DFT results

We ran DFT (PBEsol) on orthorhombic lanthanum yttrium sulfide (Cmcm, orthorhombic) (remark: doubtful) and found that its static dielectric constant ε<sub>0</sub> is 19.
When cubic LiZrIrSi (F-43m, cubic) is calculated with hybrid DFT (HSE06), the bulk elastic modulus is 177 GPa.
When monoclinic Li<sub>2</sub>SrI<sub>4</sub> (C2/m, monoclinic) is calculated with DFT (r2SCAN), the unit-cell edge length a is 15.11 Å, the b-axis lattice constant is 4.802 Å, the lattice parameter c is 7.834 Å, the mass per unit volume is 3.649 g/cm3, the avg. NN distance r<sub>NN</sub> is 2.833 Å and the angle β between the conventional lattice vectors a and c is 102.8 °.
When tetragonal ZnTl<sub>2</sub>Cl<sub>2</sub> (I4/mmm, tetragonal) is calculated with DFT (r2SCAN) (remark: without LO-TO splitting), the highest phonon wavenumber at q = 0 (without LO–TO splitting) is 142 cm^-1.
When NbZrS2Te2 (Cm) is calculated with DFT (r2SCAN), the density of states within about 0.2 eV of the Fermi energy is 0.471 states/eV per atom.
We ran DFT (PBEsol) on orthorhombic TaNbCN (Pmma, orthorhombic) and found that its resistivity ρ at 300 K is 22 μΩ-cm.
We ran MACE-MPA-0 (machine-learned potential) on HfZrCu2 (P4mm) and found that its bulk elastic modulus is 122 GPa.
We ran PET-OMat-S (machine-learned potential) on Ba2CoAl (R3m) (remark: without LO-TO splitting) and found that its highest phonon wavenumber at q = 0 (without LO–TO splitting) is 264 cm^-1.
When monoclinic MgCd<sub>2</sub>SeTe<sub>2</sub> (Cm, monoclinic) is calculated with DFT-LDA, the electron band mass is 0.08 m_0.
We ran SevenNet-l3i5 (machine-learned potential) on orthorhombic Sr<sub>2</sub>AgAuCu<sub>2</sub>Si<sub>4</sub> (C222, orthorhombic) and found that its ΔH<sub>f</sub> is -0.4 eV per atom.
When rhombohedral Ge<sub>3</sub>C (R3m, rhombohedral) (under uniaxial strain of -0.75% in the [11-20] direction) is calculated with GFN1-xTB (tight binding), the density of states within about 0.2 eV of the Fermi energy is 0.125 states/eV per atom, the E<sub>strain</sub> is 0.185 meV/atom and the σ<sub>uniaxial</sub> (tensile > 0) is -0.531 GPa.
We ran DFT-LDA on Sr2Ru2NiIrAs4 (C222) and found that its volume is 19 Å³ per atom.
When monoclinic ordered TiS<sub>0.5</sub>Se<sub>1.5</sub> (Pm, monoclinic) (under uniaxial strain of +3% in the [100] direction) is calculated with rVV10, the unit-cell edge length a is 6.201 Å, the b-axis lattice constant is 3.531 Å, the lattice parameter c is 6.122 Å, the mass per unit volume is 4.519 g/cm3, the avg. NN distance r<sub>NN</sub> is 2.508 Å and the smallest first-neighbour distance of selenium is 2.570 Å.
We ran TASK on triclinic Sr<sub>2</sub>B<sub>2</sub>S<sub>5</sub> (P1, triclinic) (remark: doubtful) and found that its electron band mass is 2.44 m_0.
We ran DFT (r2SCAN) on tetragonal Y<sub>2</sub>PdAg (P4/mmm, tetragonal) (remark: without LO-TO splitting) and found that its highest phonon wavenumber at q = 0 (without LO–TO splitting) is 171 cm^-1.
We ran GFN1-xTB (tight binding) on monoclinic InGa<sub>3</sub>N<sub>3</sub>As (Cm, monoclinic) and found that its bulk elastic modulus is 80 GPa.
We ran optB88-vdW on orthorhombic WAlSe<sub>2</sub>S<sub>2</sub> (Cmmm, orthorhombic) and found that its volume is 21 Å³ per atom.
We ran MACE-MPA-0 (machine-learned potential) on Mg2ZrO4 (C2/m) and found that its volume is 13 Å³ per atom.
When TiB (Pnma) is calculated with BEEF-vdW, the density of states within about 0.2 eV of the Fermi energy is 0.513 states/eV per atom.
We ran DFT (r2SCAN) on tetragonal MgAg<sub>2</sub>SiSe<sub>4</sub> (I-42m, tetragonal) (under uniaxial strain of +1.5% in the [001] direction) and found that its lowest ω<sub>opt</sub>(Γ) (< 0 if imaginary) is 39.27 cm^-1.
When B-type yttrium sesquioxide (+3.38% [100]/[010] shear strain) is calculated with DFT (PBEsol), the lowest ω<sub>opt</sub>(Γ) (< 0 if imaginary) is 89.49 cm^-1, the average electronic part of the relative permittivity is 4.415 and the static refractive index n(0) averaged over directions is 2.101. As measured, unstrained Y2O3 (B-type, C2/m) has a refractive index of 1.97 (at 589 nm, only one index listed). As measured, unstrained Y2O3 (Ia-3) has an electronic permittivity of 3.7 (from n squared).
When tetragonal ZrIr<sub>2</sub>Zn (P4/mmm, tetragonal) is calculated with vdW-DF3-opt1, the volume is 15 Å³ per atom.
We ran DFT (r2SCAN) on TlInCd2F4Cl2 (I4mm) (at 2 GPa) and found that its volume is 20 Å³ per atom.
We ran r2SCAN+SOC on Mg2ScAu (P4mm) and found that its density of states within about 0.2 eV of the Fermi energy is 0.417 states/eV per atom.